Calculated properties

Compound  Space group  Functional  Result
Ta₅FeRu₆  Immm  r2SCAN meta-GGA  states at Fermi level with spin-orbit coupling 0.43 per eV per atom; cohesive energy with spin-orbit coupling 6.93 eV/atom
TaBr2Cl2  Immm  r2SCAN+rVV10  mean Bader basin volume (Ta) 12.7 Å³; mean Bader basin volume (Br) 31.2 Å³; mean Bader basin volume (Cl) 28.8 Å³
ScCo₃P₂  C2/m  r2SCAN meta-GGA  states at the Fermi level per eV per atom of its element (Sc 3d) 0.26; states at the Fermi level per eV per atom of its element (Co 3d) 0.47; states at the Fermi level per eV per atom of its element (P 3p) 0.12
InGaHfF₆  C2  r2SCAN meta-GGA  formation energy -2.96 eV/atom
Tb₃Co₃Ga  Cmcm  r2SCAN meta-GGA  nearest neighbours (Co–Co) 2.30 Å; nearest neighbours (Co–Ga) 2.48 Å; nearest neighbours (Tb–Co) 2.82 Å
NbNiCu  P-6m2  r2SCAN meta-GGA  plasma frequency 5.85 eV; rms Fermi velocity 4.75 ×10⁵ m/s; resistivity times mean free path 7.37 ×10⁻¹⁶ Ω m²; lowest plasma frequency 5.44 eV; highest plasma frequency 6.58 eV; resistivity times mean free path along best axis 6.44 ×10⁻¹⁶ Ω m²
C₂₀H₁₀La₂O₁₈  P-1  r2SCAN+rVV10  electron mass (at 8° from [101]) 5.4 m_e; electron mass (at 26° from [1−10]) 17 m_e; electron mass (at 19° from [11−1]) 34 m_e
Cs₂MnO₄  Pnma  r2SCAN+U  electron density of states mass 4.0 m_e; effective density of conduction states at 300 K 2e+20 per cm³; distance to the next conduction band of its spin 0.00 eV; distance to the conduction bottom of the other spin 0.89 eV; hole mass 9.0 m_e; hole density of states mass 7.6 m_e
La₂PdN  Cmcm  r2SCAN meta-GGA  volume 21.9 Å³/atom
Ba₂Ta₂O₇  C2/m  r2SCAN meta-GGA  electron mass (at 9° from the normal to the ab plane) 0.51 m_e; electron mass (along b) 0.57 m_e; electron mass (at 9° from a) 0.58 m_e
(C₁₂H₁₄N₂)Br₂  P-1  r2SCAN+rVV10  electron mass (at 19° from [10−1]) 2.0 m_e; electron mass (at 19° from [101]) 2.6 m_e; electron mass (at 14° from the normal to the ac plane) 9.1 m_e
AgAu₆Ge  P4/mmm  r2SCAN meta-GGA  volume 17.6 Å³/atom
CsZnInI₄  P2₁/m  r2SCAN+rVV10  mean Bader basin volume (Cs) 41.2 Å³; mean Bader basin volume (Zn) 14.6 Å³; mean Bader basin volume (In) 32.0 Å³; mean Bader basin volume (I) 49.7 Å³
Sr₄LaFe₄CrO₁₅  Cm  r2SCAN+U  electron mass (along b) 0.58 m_e; electron mass (normal to the bc plane) 6.0 m_e; electron mass (along c) 29 m_e
C30H30N6O4  P-1  r2SCAN+rVV10  electron mass (at 18° from b) 9.6 m_e; electron mass (at 21° from the normal to the bc plane) 15 m_e
K3Pb2USe6  C2/m  r2SCAN+rVV10  electron mass (at 5° from [101]) 12 m_e; electron mass (along b) 16 m_e; electron mass (at 3° from [10−1]) 16 m_e
CeRhC2  P43  r2SCAN meta-GGA  electrons per atom (filled shells, Ce 5d) 1.8; band centre from the Fermi level (filled shells, Ce 5d) -3.65 eV; electrons per atom (filled shells, Ce 4f) 1.2; band centre from the Fermi level (filled shells, Ce 4f) -0.40 eV; electrons per atom (filled shells, Rh 4d) 8.0; band centre from the Fermi level (filled shells, Rh 4d) -3.11 eV
La₃Mg₇Cu₄  C2/m  r2SCAN meta-GGA  width of hyperbolic range 0.00 eV; mean interband ε2 from 800 to 2500 nm 49
Sr₂NiPtIn₄  Amm2  r2SCAN meta-GGA  permittivity at 633 nm (ε1) -0.59; permittivity at 633 nm (ε2) 15
FrCuPuTe₃  Cmcm  r2SCAN+rVV10  electron mass (along c) 6.3 m_e
FeTi₃V₂(PO₄)₆  R3  r2SCAN+U  bulk over shear modulus 2.18; longitudinal sound speed 8.09 km/s; transverse sound speed 4.32 km/s; mean sound speed 4.82 km/s; Debye temperature 623 K; minimum lattice thermal conductivity 1.8 W/(m K)
Sr₂RhPdGa₄  Amm2  r2SCAN meta-GGA  elastic constant (C44) 19.3 GPa; elastic constant (C55) 25.1 GPa; elastic constant (C66) 48.5 GPa
La₃Ru₂Ag  P4/mmm  r2SCAN meta-GGA  resistivity times mean free path along worst axis 28.0 ×10⁻¹⁶ Ω m²
Sc₂ZrCo₂  P4/mbm  r2SCAN meta-GGA  formation energy -0.12 eV/atom